Computed values

Formula & Case & Functional & Remark & Result \\
\hline
interstitial H in amorphous Sn-Zn oxide (Sn:Zn = 1:1) & Fermi level at the conduction band minimum, against ½H2 & r2SCAN & a learned potential made the glass; not checked against measurements & root-mean-square deviation of the formation energy from its site average, charge +1 0.16 eV; intersite standard deviation of the energy of formation at charge -1 (hydride centres only at charge -1) 0.30 eV \\
amorphous indium gallium zinc oxide (In:Ga:Zn = 2:3:1 in atomic ratio) with interstitial chlorine & Fermi level at the conduction band edge, relative to ½Cl2 & DD-PBE0 & a learned potential made the glass; not checked against measurements & root-mean-square deviation of the formation energy from its site average, charge -1 0.66 eV \\
an O vacancy in amorphous Sn-Zn oxide (Sn:Zn = 2:1) & Fermi level at the conduction band minimum, against ½O2 & HSE06 (relaxed in HSE06) & a learned potential made the glass; not checked against measurements; some of its traps are shallow in r2SCAN, and may ionise in a larger cell & root-mean-square deviation of the formation energy from its site average, charge 0 0.55 eV \\
hydrogen interstitial (H_i) in amorphous In-La oxide with In:La = 5:1 & Fermi level at the conduction band edge, relative to ½H2 & HSE06 (relaxed in HSE06) & a learned potential made the glass; not checked against measurements & root-mean-square deviation of the formation energy from its site average, charge +1 0.31 eV; intersite standard deviation of the energy of formation at charge -1 (hydride centres only at charge -1) 0.35 eV \\
H_O (one H on an O site) in amorphous Ga-Sn-Zn oxide with Ga:Sn:Zn = 1:2:4 & Fermi level at E_c, μ referenced to ½E[O2] and ½E[H2] & DD-PBE0 & a learned potential made the glass; not checked against measurements & root-mean-square deviation of the formation energy from its site average, charge +1 0.44 eV \\
H_O (one H on an O site) in amorphous In-Si-Zn oxide with In:Si:Zn = 3:1:2 & Fermi level at E_c, μ referenced to ½E[O2] and ½E[H2] & DD-PBE0 & a learned potential made the glass; not checked against measurements; some of its traps are shallow in r2SCAN, and may ionise in a larger cell; at some sites another trap is over 1 eV lower & root-mean-square deviation of the formation energy from its site average, charge -1 0.48 eV \\
amorphous indium gallium tin oxide (In:Ga:Sn = 1:1:1 in atomic ratio) with interstitial hydrogen & Fermi level at the conduction band edge, relative to ½H2 & HSE06 (relaxed in HSE06) & a learned potential made the glass; not checked against measurements & root-mean-square deviation of the formation energy from its site average, charge +1 0.27 eV; intersite standard deviation of the energy of formation at charge -1 (hydride centres only at charge -1) 0.33 eV \\
oxygen interstitial (O_i) in amorphous In-Ga oxide with In:Ga = 1:5 & Fermi level at the conduction band edge, relative to ½O2 & HSE06 (relaxed in HSE06) & a learned potential made the glass; not checked against measurements, and a related check on crystals missed & root-mean-square deviation of the formation energy from its site average, charge -2 0.36 eV \\